DFT results

At the r2SCAN+SOC level, a neutral vacancy on the hafnium sublattice (site 1 of 2) in NbHf<sub>4</sub>C<sub>5</sub> in C2/m (relative to the pure elements, supercell of 30 atoms) (remark: doubtful: it includes the strain energy of another functional's geometry) shows an E<sub>form</sub> of 9.52 eV. According to HSE06, a neutral P-on-Pd antisite (site 1 of 3) in MgPd3P in P-1 (30-atom cell, from the pure elements) (remark: doubtful: it includes the strain energy of another functional's geometry) has an E<sub>form</sub> of 1.74 eV. According to PBEsol, neutral nitrogen at an interstitial site in Co<sub>4</sub>YBaP<sub>4</sub> in P4/mmm (relative to the pure elements, supercell of 40 atoms) has an E<sub>form</sub> of -0.21 eV. At the PET-MAD-S 1.6 (machine-learned potential) level, a neutral iridium self-interstitial in IrSr<sub>5</sub>Ba<sub>4</sub> in I4/mmm (relative to the pure elements, supercell of 30 atoms) shows an E<sub>form</sub> of -0.60 eV. At the rSCAN level, neutral oxygen at an interstitial site in AlB<sub>4</sub>N<sub>5</sub> in I-4 (relative to the pure elements, supercell of 30 atoms) (remark: doubtful: it includes the strain energy of another functional's geometry) shows an E<sub>form</sub> of 3.53 eV. At the r2SCAN level, a neutral vacancy on the calcium sublattice (site 1 of 2) in Au<sub>2</sub>Ca<sub>2</sub>AsSb in P3m1 (relative to the pure elements, supercell of 24 atoms) shows an E<sub>form</sub> of 3.28 eV. According to BLYP, a neutral La-on-Au antisite in La2AuGe in P4/mmm (32-atom cell, from the pure elements) (remark: doubtful: it includes the strain energy of another functional's geometry) has an E<sub>form</sub> of 3.21 eV. According to r2SCAN+rVV10, a neutral vacancy on the cadmium sublattice in CdThNAs in R-3m (relative to the pure elements, supercell of 32 atoms) has an E<sub>form</sub> of 1.61 eV.